Calculated properties

r²SCAN+rVV10 run on triclinic PbCdBr2I2 (P-1, triclinic) finished: lattice parameter along the a axis = 4.286 angstrom, cell length b = 7.551 angstrom, unit-cell edge length c = 7.858 angstrom, calculated density = 5.685 g/cc, mean NN distance = 2.918 angstrom, average distance d_avg from Pb to the 6 nearest atoms = 3.097 angstrom